Calculated properties

We ran PBEsol on rescaled r2SCAN geometries on cleavage through a sheet of interstitial C in the (100) plane of cubic Mo (space group Im-3m) (1 C per 4 primitive in-plane unit cells (planar density 2.52 × 10¹⁴ cm⁻²), electrically neutral cell, fracture plane between layers initially 1.58 Å apart) (remark: not checked against measurements; may be of another magnetic state) and found that its change in the rigid work of separation per C atom (from the pure crystal's) is -1.65 eV, its peak traction (in rigid separation, estimated at r2SCAN's peak opening) is 40.3 GPa and its relative change in the peak traction (from the pure crystal's, estimated at r2SCAN's peak opening) is -4.5 %.